Simulation summary

ordered In$_{0.75}$Ga$_{0.25}$N (Cm) by HSE06 + spin-orbit coupling => intrinsic electron or hole concentration at 600 K 1e+15 cm^-3, intrinsic electron or hole concentration at 900 K 5.9e+16 cm^-3